{"compound": "amorphous In-Ga-Zn oxide (In:Ga:Zn = 10:1:1)", "system": "In atom (neighbours O at 2.11, 2.24, 2.24, 2.33 and 2.38 Å; H at 1.76 Å; nearest metal Zn at 3.13 Å; 1.76 Å from the defect) at interstitial H (charge -1; as H on metal; nearest metals In at 1.8 Å, Zn at 2.7 Å, In at 2.9 Å, In at 3.3 Å and Ga at 3.3 Å)", "method": "r2SCAN", "remark": "not checked against measurements; a learned potential made the glass; the structure isn't a minimum in HSE06; usually not the lowest form at this charge; without the cell's charged background, about 0.2 eV higher per unit of positive charge; with the core hole its sign may differ", "initial-state In 1s core-level binding energy shift relative to the In average in the defect-free film [eV]": 0.11, "change in the atom's initial-state In 1s binding energy on introducing the defect [eV]": -0.71}
{"compound": "(Li, Zr) co-doped layered hexagonal GaN with 8.33% Li and 16.7% Zr on the cation sites, layers held flat", "system": "fully relaxed Ga36Zr8Li4N48 supercell, one special quasi-random structure", "method": "r2SCAN+rVV10", "Q_Bader(Ga), mean [e]": 1.68, "Q_Bader(Zr), mean [e]": 2.33, "Q_Bader(Li), mean [e]": 0.88, "Q_Bader(N), mean [e]": -1.72}